The (110) surface of Nd2ScSi2 [P4/mbm] was studied in r2SCAN meta-GGA, where its work function φ equals 2.89 eV. Within r²SCAN+rVV10, the tetragonal Ir₂Ti₂Ca (001) surface [I4/mmm] is found to have a work function φ of 3.12 eV. The (21-31) surface of Ti2N [P-31m] was studied in r2SCAN meta-GGA, where its work function φ equals 3.40 eV. the tetragonal In₈Se (301) surface [I4/mmm] was studied in r2SCAN meta-GGA, where its work function φ equals 4.22 eV. Within r2SCAN meta-GGA, the A15 OsNb₃ (111) surface is found to have a work function φ of 3.72 eV. Within r2SCAN meta-GGA, the orthorhombic Pt₂PdMg₈ (123) surface [Immm] is found to have a work function φ of 3.94 eV. the tetragonal Co₂TaB₂ (112) surface [I4/mmm] (spin-restricted) was studied in r2SCAN meta-GGA, where its work function φ equals 4.95 eV. the tetragonal In₂Ca₄O (001) surface [I4₁/amd] was studied in r²SCAN+rVV10, where its work function φ equals 3.32 eV. Within r2SCAN meta-GGA, the tetragonal Al₁₂La (001) surface [I4/mmm] is found to have a work function φ of 4.09 eV. Within r²SCAN+rVV10, the (10-4) surface of La3Ga4Ge4 [P2/m] is found to have a work function φ of 3.86 eV. Within r2SCAN meta-GGA, the (102) surface of Sc5Zr4N10 [C2/m] is found to have a work function φ of 2.77 eV. Within r²SCAN+rVV10, the (0001) surface of CoThCl [R-3m] is found to have a work function φ of 4.61 eV. the orthorhombic TcVHf (001) surface [Imma] was studied in r2SCAN meta-GGA, where its work function φ equals 3.80 eV. Within r²SCAN+rVV10, the orthorhombic Ga₃ZnTh₂ (102) surface [Fmmm] is found to have a work function φ of 3.92 eV. the D019 Ir₃W (0001) surface was studied in DFT (PBEsol), where its work function φ equals 5.48 eV. the cubic IrLaSi (100) surface [P2₁3] was studied in r2SCAN meta-GGA, where its work function φ equals 3.38 eV. the cubic SnInCo₂ (210) surface [Fm3̄m] was studied in r2SCAN meta-GGA, where its work function φ equals 4.34 eV. The (011) surface of YFeB2 [Pnma] was studied in r2SCAN meta-GGA, where its work function φ equals 2.24 eV. the rhombohedral As₃Te₄ (0001) surface [R3̄m] was studied in r²SCAN+D4, where its work function φ equals 4.33 eV. The (211) surface of Fe3Ni2N [P4132] was studied in r²SCAN+rVV10, where its work function φ equals 4.40 eV. Within r2SCAN meta-GGA, the hexagonal Fe₆TiGe₆ (101̄1) surface [P6/mmm] is found to have a work function φ of 4.61 eV. the tetragonal Hf₂Si (332) surface [I4/mcm] was studied in DFT-LDA, where its work function φ equals 4.30 eV. Within r2SCAN meta-GGA, the (11-22) surface of Li2CaAu3 [P63/mmc] is found to have a work function φ of 3.38 eV. The (321) surface of Nb6RhAu [Pm-3] was studied in r2SCAN meta-GGA, where its work function φ equals 3.92 eV. Within r2SCAN meta-GGA, the (113) surface of TiRh4Be3 [P4/mmm] is found to have a work function φ of 4.49 eV. Within r2SCAN meta-GGA, the tetragonal TaTiC₂ (110) surface [P4/mmm] is found to have a work function φ of 3.77 eV. Within r2SCAN meta-GGA, the rhombohedral Ga₃Ni₄Y₂ (011̄2) surface [R3̄m] (spin-restricted) is found to have a work function φ of 3.70 eV. Within r²SCAN+rVV10, the orthorhombic GdB (010) surface [Cmcm] is found to have a work function φ of 3.81 eV. Within r²SCAN+rVV10, the orthorhombic Zr₂Pa (011) surface [Cmcm] is found to have a work function φ of 3.67 eV. the orthorhombic AlRh₃Mg₂ (010) surface [Cmmm] was studied in r2SCAN meta-GGA, where its work function φ equals 4.22 eV. the triclinic Pt₁₃B₂ (1̄12) surface [P1̄] was studied in r2SCAN meta-GGA, where its work function φ equals 5.35 eV. the cubic CoTiLiGe (110) surface [F4̄3m] (spin-restricted) was studied in r2SCAN meta-GGA, where its work function φ equals 3.19 eV.